Calculated properties

Fe₅Pt₄Pd (Pmmm, No. 47) by PBEsol → density of electronic states g(E) within roughly 0.2 eV on either side of the Fermi level 0.641 states/eV per atom, spin polarization near the Fermi level -39.76 %, highest spin moment of any atom 2.873 μB
HfOs₄Zn₂Ge (P4/mmm, No. 123) by vdW-DF2 → density of electronic states g(E) within roughly 0.2 eV on either side of the Fermi level 0.939 states/eV per atom